When NaAgI6 (P-1) (+1.5% biaxial strain in the (001) plane, other dimensions held) is calculated with HSE06, the calculated smallest direct gap is 0.884 eV, the E_strained − E_unstrained is 1.010 meV per atom and the average in-plane stress (tensile positive) is 0.232 GPa.
When Ba2SrPbTe4 (P2/m, #10) (on the lattice of Ba2SrCaTe4) is calculated with PBEsol, the calculated smallest direct gap is 1.704 eV.
When OsO2F4 (P6_1, #169) (+0.5% biaxial strain in the (0001) plane) is calculated with r²SCAN+rVV10+SOC, the calculated smallest direct gap is 2.336 eV.
When lithium niobite (LiNbO2) (-3% uniaxial strain along [1-100]) is calculated with rSCAN, the calculated smallest direct gap is 1.661 eV.